Al(CH₃)₃Cl/Mo(321)
functional: rev-vdW-DF2
remark: some starts fell apart, so it may be short-lived
nearest-neighbour Al_ads–Mo_surf distance: 2.67 Å
nearest-neighbour C_ads–Mo_surf distance: 2.36 Å
nearest-neighbour Cl_ads–Mo_surf distance: 2.60 Å
maximum Al–C bond distance in the adsorbate: 2.52 Å
Al-Cl bond length of the adsorbed species: 2.42 Å

AlMe3 adsorbed on bare β-Mo2N(001), adsorbed without dissociation, 0.69/nm²
functional: vdW-DF2
remark: the surface is metastable, as it has a lower form
shortest interfacial Al-Mo bond, adsorbate Al to substrate Mo: 2.67 Å